r2SCAN0 gives ilmenite NiTiO3 (R-3) (+3% uniaxial strain along [1-100]) (remark: not the ground state) a calculated band gap of 5.5 eV.
GW (G0W0 from r2SCAN) predicts that AgCd2AlSe4 (I-4) (at 2 GPa) has a calculated smallest direct gap of 1.906 eV.